DFT results

When B on Si's site next to B on Si's site in 3C-SiC in F-43m (3C polytype, charge -1, spin 1/2, about Cs symmetry, nucleus: C with 1 B at 1.79 Å and 3 Si at 1.88 Å, 2.72 Å from the atom with the most spin) is calculated with HSE, the isotropic ¹³C hyperfine coupling a is 45.3 MHz, the axial ¹³C hyperfine coupling b (A∥ = a + 2b) is 6.39 MHz, the net spin on the atom (in its Voronoi cell) is 0.064 electrons, the net s spin on the atom (in its PAW sphere) is 0.007 electrons and the net p spin on the atom (in its PAW sphere) is 0.035 electrons.
We ran PBEsol on HSE06 geometries on Co on C's site in C in Fd-3m (charge -2, spin 3/2, about Td symmetry, nucleus: C with 4 C at 1.54 Å, 4.62 Å from the atom with the most spin, mean of 4 alike) and found that its isotropic ¹³C hyperfine coupling a is 2.93 MHz, its axial ¹³C hyperfine coupling b (A∥ = a + 2b) is 0.14 MHz and its net spin on the atom (in its Voronoi cell) is 0.002 electrons.